Calculated properties

amorphous InGaZnO4 (cooled at 270 K/ps), In atom (bonded to 5 O at 2.05 to 2.20 Å), defect-free, quenched sample 7; LAK on r2SCAN geometries (remark: such values missed their lab check, which had only other elements; a learned potential made the glass; the sign means little, as η is near 1); quadrupole coupling C_Q of ¹¹⁵In 185 MHz